We ran GGA-PBEsol on rhombohedral CdGaAsSe (R3m, no. 160) (lattice fixed to that of CdGaAsS) and found that its lowest Γ-point phonon frequency excluding acoustic modes (imaginary reported as negative) is 33.44 cm⁻¹.

When Sc2HfGa (P4/mmm) is calculated with SG4, the lowest Γ-point phonon frequency excluding acoustic modes (imaginary reported as negative) is 111.8 cm⁻¹.